3C-SiC (110) surface (F$\bar{4}$3m, no. 216), H-terminated 9.3 Å slab | r²SCAN+D4 | computed band gap: 2.41 eV; vs experimental value: bulk SiC (3C, F-43m): band gap = 2.4 eV (300 K)
W$_3$MoS$_4$Te$_4$ (Pm, no. 6), arsenic incorporated on the sulfur sublattice (As$_{\mathrm{S}}$) (site 2 of 4), 1 out of 8 | r2SCAN (remark: doubtful: it includes the strain energy of another functional's geometry) | substitution energy: 1.45 eV
MgTiO$_3$, (0001) surface slab, thickness t ≈ 9 Å | PBE | lattice constant a: 5.096 Å | mean distance to the nearest neighbour: 1.862 Å | height between the outermost atoms: 7.963 Å
MnZnTe2 (P-3m1), (10-10) surface, 3.6 Å film | PBE | mean distance to the nearest neighbour: 2.811 Å | distance between the film's outermost nuclei: 2.043 Å | shortest distance between two atoms: 2.790 Å
zincblende SiGe | PBE | volume: 21.9 Å³/atom
Janus SnSSe (P3m1), sheet, 5 layers | r²SCAN+D3(BJ) | hole mass (harmonic mean over directions): 0.428 m_e
SrCu$_2$N$_2$ (P2/m, no. 10) | MACE-MPA-0 (machine-learned potential) | lowest optical phonon at the zone centre (negative if imaginary): 72.21 cm⁻¹
hcp Rh (P63/mmc), (0001) surface, 6.6 Å film | revPBE | surface energy: 2.00 J/m2